Computed values

Calculations on novgorodovaite (Ca<sub>2</sub>(C<sub>2</sub>O<sub>4</sub>)Cl<sub>2</sub>·2H<sub>2</sub>O) (at a temperature of 300 K) with r2SCAN yield a heat capacity weighted anharmonic linewidth percent of frequency of 2.3.